First-principles data

Q: What does DFT (PBE) give for Sn_As (next to 4 Ga) in InGa3As2Sb2 [P3m1, trigonal] (doped with 12.5% tin and biaxially strained by +1.6% in the (0001) plane)?
A: The cell parameter a is 4.360 Å, the c is 14.27 Å, the average distance from the dopant site to its 4 nearest neighbors is 2.666 Å and the ΔV_atom/V_atom is 0.817 %.

Q: What does PBE+D3(BJ) give for P substituting for Se in InGa3SeS3 [P3m1] (1 in 4)?
A: The cell parameter a is 3.718 Å, the c is 15.49 Å, the average distance from the dopant site to its 3 nearest neighbors is 2.312 Å and the ΔV_atom/V_atom is -1.607 %.

Task: estimate the DFT (PBEsol) result for ZrTa2C3 [P-3m1, trigonal].
Answer: cell parameter a 3.188 Å, c 7.824 Å, volumetric mass density 11.80 g cm⁻³, mean nearest-neighbor separation 2.240 Å and minimum atomic pair distance r_min 2.225 Å

Task: estimate the PBE+D3(BJ) result for Sn substituting for Sc (9-fold site) in ScSbSeTe2 [Cm] (1 in 6).
Answer: cell parameter a 13.97 Å, b-axis length 3.895 Å, c 9.977 Å, average distance from the dopant site to its 9 nearest neighbors 3.274 Å and ΔV_atom/V_atom 2.010 %

Q: What does DFT (PBEsol) give for Pt_Co (12-fold site) in EuCo9Si2 [I4_1/amd, tetragonal] (1/18 substitution)?
A: The cell parameter a is 9.635 Å, the c is 6.223 Å, the average distance from the dopant site to its 12 nearest neighbors is 2.620 Å and the ΔV_atom/V_atom is 1.863 %.

Task: estimate the DFT (LDA) result for WCu [Cmme, orthorhombic].
Answer: cell parameter a 3.226 Å, b-axis length 4.124 Å, c 8.069 Å, volumetric mass density 15.31 g cm⁻³, mean nearest-neighbor separation 2.501 Å and minimum atomic pair distance r_min 2.423 Å

Task: estimate the DFT (PBE) result for ScAlN2 [P3m1, trigonal].
Answer: cell parameter a 3.341 Å and c 5.198 Å

Task: estimate the DFT (PBE) result for a (110) film of RuNi (film thickness ~9 Å, {100}-oriented with respect to the parent cubic axes).
Answer: cell parameter a 3.669 Å, b-axis length 3.680 Å, mean nearest-neighbor separation 2.529 Å and geometric thickness (center to center of the outermost atoms) 7.199 Å